Within DFT-r2SCAN, an Oᵢ center in w-indium mononitride (charge state +1, 1 unpaired electron) is found to have a d(O–N) to the closest N atom of 1.37 angstrom, a d(O–In) to the closest In atom of 2.17 angstrom and an O–In distance to the 2nd nearest In atom of 2.18 angstrom. N-covered Nb(110) at a coverage of 19.6 N atoms/nm², starting from the clean surface (cell area 0.92 nm²) was studied in r2SCAN+rVV10 (remark: this method missed its lab check on level shifts), where its work function (WF) equals 4.72 eV and its work function change upon surface modification equals 0.03 eV. Within r2SCAN+rVV10, an N atom (in a molecule with no bond to the surface; bonded to C and W; one of 2 alike) of intact adsorbed W(NtBu)2(NMe2)2 on α-cristobalite SiO2(101) with 4.9 single silanols per nm² (coverage 0.61 per nm²) is found to have a nitrogen–carbon bond length of 1.44 angstrom, a nitrogen–tungsten bond length of 1.75 angstrom and a height h above the top non-H atom of the adsorbate-free slab of 4.7 angstrom. The (N_O–N_O) defect complex in θ-aluminum(III) oxide (charge -1, spin 1/2, on the O site with 3 Al at a mean 1.79 Å and the O site with 3 Al at a mean 1.79 Å, about C2h symmetry, nucleus: O with 3 Al at 1.75 to 1.87 Å, 3.04 Å from the atom with the most spin, mean of 2 alike) was studied in r2SCAN on HSE06 geometries (remark: this charge is never the stable one), where its eQV_zz/h at the ¹⁷O nucleus equals 3.84 MHz and its Voronoi spin population of the atom equals 0.011 electrons. The ligand transfer F* + TiCl4 → Cl* + TiFCl3, which hands Cl to a top Ga atom (originally bonded to 3 F and 2 O; already with 2 Cl in place of as many F) on fluorine-passivated β-Ga₂O₃(010) with 11.6 fluorine atoms per nm² (cell area 1.37 nm²) was studied in HSE06-D3(BJ)//r2SCAN+rVV10 (remark: r2SCAN+rVV10 missed its lab check on barriers; no saddle was found; the ligand ends on another atom; the surface is metastable, as it has a lower form), where its activation energy from the adsorbed state equals 0.78 eV. A neutral Ge atom on C's site in clean diamond(001)-2×1 (1.01 nm² cell) was studied in HSE06-D3(BJ)//r2SCAN+rVV10 (remark: r2SCAN+rVV10 missed its lab check; includes a rearrangement of the surface), where its ΔE(9→top), negative when favorable equals -5.38 eV and its segregation energy to the 3rd atomic layer from the 9th, under a dimer row (negative = energetically favored) equals -1.03 eV. Within DFT-HSE06, a near-interfacial V_Ge center in a SiO₂-on-Ge(001) stack (0.8 Å into the Ge from interface 1, at a site bonded to 2 Ge + 2 O) (remark: one site in one model; the defect moves or rebonds away from this site; this method missed its lab check) is found to have a 73Ge isotropic hyperfine interaction at the main spin-bearing atom, charge state -3 of -251.5 MHz. Within transition-state theory on RPBE//r2SCAN+rVV10, the reaction Cl(g) + H* → HCl(g) (abstraction by a radical) at a surface Si atom on hydrogen-passivated silicon (111) surface (simulation cell of area 1.15 nm²) (remark: r2SCAN+rVV10 missed its lab check on barriers; a lower path may exist; a state is metallic, and so sensitive to the k-mesh; other bonds change too; the surface has already gained unpaired spins) is found to have a decadic logarithm of the unimolecular rate constant (s⁻¹) for reaction of the adsorbed complex at 400 °C of 9.6, a decadic logarithm of the unimolecular rate constant (s⁻¹) for reaction of the adsorbed complex at 600 °C of 10.5, a decadic logarithm of the unimolecular rate constant (s⁻¹) for reaction of the adsorbed complex at 800 °C of 11.1 and a decadic logarithm of the unimolecular rate constant (s⁻¹) for reaction of the adsorbed complex at 1000 °C of 11.6. Within r2SCAN+rVV10//rev-vdW-DF2, Hf(MeCp)2(NH2) adsorbed on Hf/N-terminated HfN(100) (remark: the same calculation in rev-vdW-DF2 missed its lab check) is found to have a ΔE_form (ref. Hf(s), CH₄(g), NH₃(g), H₂(g)) of 9.32 eV. The (As_Si–Cᵢ) defect complex in 4H-carborundum (P6₃mc, No. 186) (4H polytype, charge -1, C1 symmetry, local vibrational mode: the highest of 2, mainly a stretch of C-C) was studied in DFT-r2SCAN, where its Δω_harm (¹²C→¹³C at defect C) equals -30.6 cm⁻¹ and its ¹²C→¹³C isotope shift of the harmonic frequency for one C atom 1.45 Å from the defect's C equals -18.9 cm⁻¹. Within HISS, a Tc_Sn center in rutile tin(IV) oxide (P4₂/mnm, No. 136) (N↑ − N↓ equivalent to 1 μB at q = +2 and 2 μB at q = +1) (remark: such barriers missed their lab check, and real ones can be far lower) is found to have a classical electron-capture energy barrier from the crossing of the configuration-coordinate curves, initial charge +2 of 1.37 eV, an E_b (Marcus), electron capture, q = +2 of 1.30 eV, a classical h⁺ capture barrier (CCD curve crossing, q_initial = +1) of 0.00 eV and a hole capture barrier from Marcus theory (initial charge state +1) of 0.00 eV. Within r2SCAN+rVV10, the band of the antisymmetric Si-C stretch of CH3 bonded to Si (mixed with the rock of CH3 bonded to Si; one mode per cell) at the reacting site after the step O-H* + SiMe3(NMe2) → O-SiMe3* + HNMe2 on hydroxylated (001) face of monoclinic-phase ZrO₂ with bridge-bonded OH at an areal density of 7.5 nm⁻² (simulation cell of 1.1 nm²) (remark: such values missed their lab check in r2SCAN+rVV10; the product may have lower forms) is found to have a harmonic frequency of 690 cm⁻¹ and a harmonic vibrational frequency upon H-to-D isotopic substitution of 573 cm⁻¹. Within rev-vdW-DF2, AlH(CH3) adsorbed on Al/Rh-terminated RhAl(110) precovered with 7.9 CH3 per nm² (1.01 nm² cell) (remark: this method missed its lab check on clean surfaces; the surface itself rearranges; the layer rearranges into a higher form than its reference, and a lower one may exist) is found to have a formation energy from bulk Al and gaseous CH₄ of 0.01 eV. Within LAK on r2SCAN geometries, an O atom (neighbours Ga at 1.99 Å (which has 5 O), Zn at 2.03 Å (4 O), Zn at 2.03 Å (4 O), In at 2.22 Å (5 O); 2.44 Å from the defect) at an O vacancy holding one H (charge +1; as H on metal; the missing O was bonded to 3 In and 1 Zn; nearest metals In at 2.0 Å, In at 2.1 Å, Zn at 2.5 Å, In at 2.6 Å and Zn at 3.2 Å) in In-Ga-Zn oxide (amorphous, 2:1:3 metal atomic ratio) (remark: such values missed their lab check; a learned potential made the glass; the sign means little, as η is near 1) is found to have a ¹⁷O NMR quadrupolar coupling parameter C_Q of -1.45 MHz and an electric-field-gradient (EFG) asymmetry η of 0.98. The (Ge_Al–S_N) defect complex in wurtzite aluminium nitride (P6₃mc, No. 186) (spin-1/2 center with charge -1, near-Cs symmetry) was studied in DFT-HSE06, where its total spin-up minus spin-down population of the Al atoms equals 0.23 electrons, its total spin-up minus spin-down population of the Ge atoms equals 0.41 electrons, its total spin-up minus spin-down population of the N atoms equals 0.23 electrons and its total spin-up minus spin-down population of the S atoms equals 0.13 electrons. A Ga atom (bonded to 4 O at 1.82 to 1.90 Å) (the highest in coupling of 3 such) in amorphous indium gallium oxide with an atomic In:Ga ratio of 1:5 (defect-free, melt-quenched sample 8) was studied in r2SCAN with semicore states (remark: such values missed their lab check; a learned potential made the glass), where its ⁷¹Ga quadrupole coupling constant (C_Q) equals 23.3 MHz. Within DFT-HSE06, an Ir_Zn center in wurtzite zinc monoxide (charge +2, spin 1/2, about Cs symmetry, nucleus: O with 4 Zn at 1.93 to 1.98 Å, 4.87 Å from the atom with the most spin, mean of 2 alike) (remark: sensitive to the k-mesh) is found to have an oxygen-17 hyperfine interaction tensor eigenvalue closest to zero of -0.90 MHz, a ¹⁷O principal hyperfine coupling constant (middle by magnitude) of -0.93 MHz, a principal component of A(¹⁷O) with the largest absolute value of -2.37 MHz and a core-polarization contribution to the ¹⁷O isotropic hyperfine coupling constant of 0.32 MHz. An O atom (bonded to 1 In, 1 Ga and 1 Zn; 2.93 Å from the defect) at interstitial H (charge +1; as a hydroxyl; nearest metals In at 2.7 Å, Zn at 2.9 Å, In at 3.0 Å, Zn at 3.0 Å and In at 3.0 Å) in In-Ga-Zn oxide (amorphous, 2:2:1 metal atomic ratio) was studied in HSE06 on r2SCAN geometries (remark: such values missed their lab check; a learned potential made the glass; includes a lasting rearrangement of the glass), where its ¹⁷O NMR quadrupolar coupling parameter C_Q equals 5.43 MHz. TiAl (P4/mmm) (L10 structure, in shear on (110) along [1-10], other stresses relaxed) was studied in DFT-r2SCAN, where its linear-elastic shear modulus equals 50 GPa. Within DFT-r2SCAN, the (Mg_Hf–S_O) defect complex in monoclinic hafnium(IV) oxide (P2₁/c, No. 14) (net charge +2, at the O lattice position having 3 Hf atoms 2.04 to 2.14 Å away) is found to have an atoms-in-molecules (AIM) charge of one oxygen atom 4.7 Å from the defect's center of -1.33 e, an atoms-in-molecules (AIM) charge of one oxygen atom 5.1 Å from the defect's center of -1.34 e and an atoms-in-molecules (AIM) charge of one oxygen atom 5.5 Å from the defect's center of -1.32 e. Within harmonic transition-state theory on RPBE//rev-vdW-DF2, bond scission in SiH₂F* yielding SiH₂* + F* on Si-terminated HfSi(210) (axes chosen so that b < c < a) is found to have a log10 k_fwd (s⁻¹) at 200 °C of 9.8, a log10 k_fwd (s⁻¹) at 300 °C of 10.4, a log10 k_fwd (s⁻¹) at 400 °C of 10.8 and a base-10 logarithm of the per-site reverse rate constant in s⁻¹ at 300 °C and unit coverages of 5.9. Within r2SCAN+rVV10 on r2SCAN geometries, an extra Fe atom in organosilicate glass (SiCOH) with two methyl groups to three Si (charge +2, Fermi level at mid-gap, mean over cells' lowest sites) (remark: not checked against measurements; the glass is a bond-switching model) is found to have a dissolution energy relative to bulk Fe of 4.00 eV and an E_sol (ref. free Fe atom) of -0.89 eV. a bilayer of SnSSe (S-Sn-Se from the bottom) in AbC AcB stacking (atomic planes listed from the bottom, A/B/C for anions and a/b/c for cations) was studied in r2SCAN+rVV10, where its interlayer spacing d (between the facing atomic planes) equals 3.113 angstrom, its interlayer shear mode frequency in the rigid-layer approximation equals 16.3 cm⁻¹ and its out-of-plane rigid-layer mode frequency equals 28.8 cm⁻¹. An Agᵢ center in magnesium aluminium oxide spinel (at the chemical-potential limit giving the lowest formation energy, Δμ(Ag) = 0 eV (elemental reference)) was studied in r2SCAN with HSE06 band edges (remark: a lower state may be missing; the defect may not keep this charge in a larger cell; an unsure finite-size correction; not checked against measurements), where its defect formation energy at the valence band maximum (q = +5) equals 0.58 eV. Within LAK ΔSCF on r2SCAN geometries, the nearest metal to an H on metal at interstitial H (charge -1) in In-Ga-Zn oxide (amorphous, 2:3:1 metal atomic ratio) (remark: not checked against measurements; a learned potential made the glass; without the cell's charged background, about 0.2 eV higher per unit of positive charge; most sites include a lasting rearrangement of the glass; most sites probably have a lower form) is found to have a site-averaged Ga 2p CLS (15 Ga sites, site BE minus mean Ga BE in the defect-free film) of -0.21 eV, a minimum Ga 2p core-level binding-energy shift over 15 Ga sites (relative to the Ga mean in the defect-free film) of -0.82 eV, a Ga 2p core-level binding energy shift relative to the Ga average in the defect-free film (maximum over 15 sites where the atom is Ga) of 0.10 eV, a site-averaged gallium 2p core-electron binding energy shift (ΔCEBE) for the 7 sites bonded to 3 oxygen and 1 hydrogen atoms, relative to the gallium mean in the defect-free film of -0.19 eV and a site-averaged gallium 2p core-electron binding energy shift (ΔCEBE) for the 6 sites bonded to 4 oxygen and 1 hydrogen atoms, relative to the gallium mean in the defect-free film of -0.12 eV. Within RPBE//rev-vdW-DF2, Al(CH3)F adsorbed on Al/Ru-terminated RuAl(110) (remark: the same calculation in rev-vdW-DF2 missed its lab check; some starts fell apart, so it may be short-lived) is found to have a ΔE_form (ref. Al(s), CH₄(g), HF(g), H₂(g)) of -1.59 eV. Within ωB97M-V//r2SCAN+rVV10, the etch step *Ga + *NH2 + HF(g) + NH3(g) → *Ga-F + NH3(g) + NH3(g) (HF turning NH2 into NH3, with NH3 as the proton's relay) on GaN(0001), with NH2 on three in four of the top Ga atoms and NH3 on the rest (1.05 nm² cell) (remark: not checked against measurements; includes a rearrangement after desorption; the polar slab has an unscreened field) is found to have a total desorption energy of both gaseous products of -0.83 eV. An O atom (bonded to 2 Ga and 2 Zn; to 2 Ga and 1 Zn without the defect; 3.30 Å from the defect) at interstitial H (charge +1; as a hydroxyl; nearest metals Ga at 2.4 Å, Zn at 2.6 Å, Zn at 2.6 Å, Ga at 2.6 Å and Zn at 2.7 Å) in amorphous gallium zinc oxide with an atomic Ga:Zn ratio of 1:1 was studied in DFT-r2SCAN (remark: not checked against measurements; a learned potential made the glass; without the cell's charged background, about 0.2 eV higher per unit of positive charge; with the core hole its sign may differ), where its O 1s binding energy shift in the initial-state approximation, relative to the O mean in the pristine film equals 0.61 eV and its ΔE_B(O 1s, initial state) with respect to the same site in the defect-free cell equals 0.51 eV. Within LDA on PBEsol geometries, randomly placed Nb atoms on Mo sites in molybdenum (Im-3m, No. 229) (N_defects/N_sites = 12.0/100) is found to have a DOS at E_F of 0.53 states/(eV atom). The (N_As–Si_Ga) defect complex in ZB gallium monoarsenide (charge -1, Cs symmetry, atom: the defect's N, with 1 Si and 2 Ga as neighbours) was studied in DFT-r2SCAN, where its highest single-atom vibrational wavenumber with all other atoms frozen equals 726 cm⁻¹, its Einstein wavenumber along the intermediate principal axis (all other atoms fixed) equals 527 cm⁻¹ and its lowest principal Einstein frequency of the atom with the rest of the lattice held fixed equals 235 cm⁻¹. CHCO* on Ir(100) was studied in rev-vdW-DF2, where its net adsorbate charge (Bader partitioning of the electron density) equals -0.40 e, its work function shift on adsorption at 1 adsorbate per 1.19 nm² equals 0.14 eV and its top harmonic vibrational frequency of the adsorbed species equals 2979 cm⁻¹. Within r2SCAN on HSE06 geometries, Al on Mg's site next to a vacancy of Mg in MgO (Fm-3m) (charge +1, spin 1, about C2v symmetry, nucleus: O with 5 Mg at 2.14 to 2.23 Å, with the most spin, mean of 2 alike) is found to have an eQV_zz/h at the ¹⁷O nucleus of -11.5 MHz and a Voronoi spin population of the atom of 0.633 electrons.